Q: What does PBEsol give for Ge self-diffusion in bulk diamond-cubic Ge (charge 0) (remark: not checked against measurements)?
A: The migration barrier of the Ge vacancy is 0.09 eV and the migration barrier of the Ge self-interstitial is 0.75 eV.